{"compound": "tetragonal ceria (CeO2)", "space_group": "I4_1/amd, #141", "system": "neutral Ce vacancy defect (Vac_Ce), 30-atom cell, Ce-rich", "method": "LDA", "defect formation energy [eV]": 17.30}
{"compound": "monoclinic GaAlB4As6", "space_group": "Cm, #8", "method": "PBE", "mean distance from Al to its 4 nearest neighbours [Å]": 2.410, "mean distance from B to its 4 nearest neighbours [Å]": 2.137}